Computed values

Compound & Symmetry & Method & Remark & Magnetization M [Bohr magnetons per atom] \\
\hline
NaGeB6 & Imma, #74 & r²SCAN & - & 0.00 \\
VO(SO4) & C2, #5 & r²SCAN+U & the magnetic order is undecided & 0.14 \\